According to rev-vdW-DF2, the reaction Al(N(CH3)2)3Cl* → Al(N(CH3)2)2Cl* + N(CH3)2* on Al-terminated γ-TiAl(110) (remark: this method missed its lab check) has an activation barrier from the adsorbed reactant of 0.59 eV.
At the r²SCAN+rVV10 level, amorphous InGaZnO4 with OH (rearranged, 6.9 HCl adsorbed per nm²) (1.16 nm² slab cell) (remark: a rebuilt layer, which a real surface needn't reach; one patch of a glass that a learned potential made) shows a mean Bader charge before the modification (surface O bonded to 1 H of the added atoms) of -1.29 e, a mean Bader charge after the modification (surface O bonded to 1 H of the added atoms) of -1.29 e, a mean length of the intact back bonds to Ga, In, Zn before the modification (surface O bonded to 1 H of the added atoms) of 1.899 Å and a mean length of the intact back bonds to Ga, In, Zn after the modification (surface O bonded to 1 H of the added atoms) of 1.959 Å.
According to r²SCAN+rVV10, Hf(NEt2)4 adsorbed on amorphous SiO2 with 4.1 OH per nm² (coverage 0.34 × 10¹⁴ cm⁻², molecular state) (remark: one small patch, and a learned potential made the glass; the surface is metastable, as it has a lower form; at best metastable, as a reacted form is lower in r2SCAN+rVV10) has a net Bader charge on the adsorbate of 0.18 e and a vacuum level shift on adsorption of -0.46 eV.
According to optB88-vdW//rev-vdW-DF2, the reaction Ru(Cp)* + H* → Ru* + CpH* on Ru(10-11) (remark: the same calculation in rev-vdW-DF2 missed its lab check; the path may rise further; only an estimate, as no saddle converged) has an activation barrier from the separately adsorbed reactants of 2.37 eV.
At the r²SCAN+rVV10 level, a Si atom (in C3H9Si; bonded to 3 C, and to O of the surface) of reacted SiMe3Cl (split into C3H9Si (on O) and Cl (on Hf)) on fluorinated monoclinic HfO2(001) with 7.6 × 10¹⁴ bridging F atoms/cm² (0.95 nm⁻² coverage) (remark: one of several forms of this termination; the surface is metastable, as it has a lower form; other products may be lower) shows a shortest bond length Si-C of 1.86 Å, a longest bond length Si-C of 1.87 Å, a bond length Si-O (to the surface) of 1.72 Å and a height above the adsorbate-free surface's top heavy atom of 1.6 Å.
According to scalar-relativistic r²SCAN, the isolated neutral Sc–Lu diatomic system (lowest-energy spin-unrestricted solution found) has a net number of unpaired spins (0.3 Å apart) of 2, a net number of unpaired spins (0.35 Å apart) of 2, a net number of unpaired spins (0.4 Å apart) of 2, a net number of unpaired spins (0.45 Å apart) of 2, a net number of unpaired spins (0.5 Å apart) of 2 and a net number of unpaired spins (0.6 Å apart) of 2.
According to transition-state theory on r²SCAN+rVV10, the reaction Ru(tmm)(CO)3 → Ru(tmm)(CO)2* + CO (Ru(tmm)(CO)3 = tricarbonyl(trimethylenemethane)ruthenium) at a full inhibitor layer of benzoic acid (bound by PhCOOH + NH2* → C7H5O2* + NH3; 4.3 per nm²) on a-Si3N4 with 4.3 NH2/nm² and 4.3 NH/nm² (1.16 nm² supercell, gas pressure 10 Pa) (remark: not checked against measurements; from a constrained structure, not a true saddle; its edge-sharing tetrahedra may be unusually reactive; one patch of a glass that a learned potential made; the final products' energy is unknown; the slab has a lower form; with estimated vibrations) has a log10 of the net rate per site in s⁻¹, ignoring competing reactions (150 °C) of -55.4, a log10 of the net rate per site in s⁻¹, ignoring competing reactions (250 °C) of -44.8 and a log10 of the net rate per site in s⁻¹, ignoring competing reactions (350 °C) of -37.6.
According to r²SCAN, Re-doped Σ5 (001) twist grain boundary in bcc Mo (on the most open Mo site of the GB, 1 solute/0.99 nm²) (remark: this method missed its lab check) has a segregation energy from a substitutional site in bulk Mo (negative if bound) of -0.03 eV.
At the HISS level, the Cl_Si defect in diamond cubic silicon (N↑ − N↓ equivalent to 0 μB at q = +1 and 1 μB at q = 0) (remark: the spin is unsure; may be a broken-symmetry spin state; this method missed its lab check) shows a transition level above valence band (+1/0) of 0.92 eV and a transition level below conduction band (+1/0) of 0.50 eV.
According to HSE06 on r²SCAN geometries, an In atom (bonded to 5 O at 2.06 to 2.17 Å) in amorphous phase of In-Ga-Zn-O with 1:1:2 cation stoichiometry (pristine, quenched model 2) (remark: such values missed their lab check, which had only other elements; a learned potential made the glass; the sign means little, as η is near 1) has a quadrupole coupling C_Q of ¹¹⁵In of 139 MHz.